{"compound": "elementary step SiCl2F2* + * → SiCl2F* + F* on Mo3Si(110) with Si termination", "method": "rev-vdW-DF2", "remark": "DFT didn't follow the whole path", "F-Si distance in the transition state (breaking bond) [Å]": 1.63, "magnitude of the transition state's imaginary frequency (rigid slab) [cm-1]": 87, "net Bader charge on the adsorbate in the transition state [e]": -0.28, "zero-point correction to the forward barrier [eV]": -0.02}
{"compound": "reaction SiF* + H* → HF* + Si* on Si-terminated NbSi2(10-12)", "method": "rev-vdW-DF2", "F-Si distance in the transition state (breaking bond) [Å]": 2.00, "F-H distance in the transition state (forming bond) [Å]": 1.08, "magnitude of the transition state's imaginary frequency (rigid slab) [cm-1]": 370, "net Bader charge on the adsorbate in the transition state [e]": -0.23, "zero-point correction to the forward barrier [eV]": -0.06}
{"compound": "the reaction SiHF* → SiH* + F* on Ru(0001)", "method": "rev-vdW-DF2", "remark": "the barrier may be far too high, as the path may not begin at the reactant's lowest pose", "F-Si distance in the transition state (breaking bond) [Å]": 2.51, "magnitude of the transition state's imaginary frequency (rigid slab) [cm-1]": 150, "net Bader charge on the adsorbate in the transition state [e]": -0.06, "zero-point correction to the forward barrier [eV]": -0.01}
{"compound": "the reaction SiF* → F* + Si* on Si/Ti-terminated Ti5Si3(0001)", "method": "rev-vdW-DF2", "remark": "the program warned about an electronic state", "F-Si distance in the transition state (breaking bond) [Å]": 2.19, "magnitude of the transition state's imaginary frequency (rigid slab) [cm-1]": 155, "net Bader charge on the adsorbate in the transition state [e]": -1.11, "zero-point correction to the forward barrier [eV]": -0.03}
{"compound": "MoSi2(10-11) surface reaction SiH3F* → SiH3* + F* (hexagonal crystal structure, Si-terminated slab)", "method": "rev-vdW-DF2", "F-Si distance in the transition state (breaking bond) [Å]": 1.87, "magnitude of the transition state's imaginary frequency (rigid slab) [cm-1]": 280, "net Bader charge on the adsorbate in the transition state [e]": -0.32, "zero-point correction to the forward barrier [eV]": -0.02}
{"compound": "surface reaction SiH2F2_ads → SiH2F_ads + F_ads on CoSi(100), Co/Si termination", "method": "rev-vdW-DF2", "remark": "it probably has a faster way to split", "F-Si distance in the transition state (breaking bond) [Å]": 2.30, "magnitude of the transition state's imaginary frequency (rigid slab) [cm-1]": 23, "net Bader charge on the adsorbate in the transition state [e]": -0.61, "zero-point correction to the forward barrier [eV]": -0.03}
{"compound": "SiF* → F* + Si* on Ir(111)", "method": "rev-vdW-DF2", "F-Si distance in the transition state (breaking bond) [Å]": 2.42, "magnitude of the transition state's imaginary frequency (rigid slab) [cm-1]": 173, "net Bader charge on the adsorbate in the transition state [e]": 0.45, "zero-point correction to the forward barrier [eV]": -0.04}